Simulation summary

Compound	Symmetry	System	Functional	Remark	Result
Ge4S3Se4Sn3	Cm, No. 8	Li replacing Ge (Li_Ge) (site 2 of 4), 1 in 12	PBEsol	-	unit-cell parameter a 7.020 angstrom; cell length b 3.943 angstrom; c lattice constant 22.89 angstrom; average distance from the impurity site to the 6 nearest atoms 2.804 angstrom; per-atom volume change ΔV/V_0 -0.946 %
β-strontium orthosilicate	-	Ag replacing Si (Ag_Si), 1 in 4	r²SCAN	-	unit-cell parameter a 5.777 angstrom; cell length b 7.130 angstrom; c lattice constant 11.07 angstrom; average distance from the impurity site to the 4 nearest atoms 2.059 angstrom; per-atom volume change ΔV/V_0 3.956 %
CrRu5Si4	P4/mmm, No. 123	-	r²SCAN	not the ground state	unit-cell parameter a 2.913 angstrom; c lattice constant 14.81 angstrom
thortveitite-type Sc2Ge2O7	C2/m	Pb substituting for Sc, 12.5% Pb	r²SCAN	-	unit-cell parameter a 6.635 angstrom; cell length b 8.718 angstrom; c lattice constant 4.917 angstrom; average distance from the impurity site to the 6 nearest atoms 2.395 angstrom; per-atom volume change ΔV/V_0 1.270 %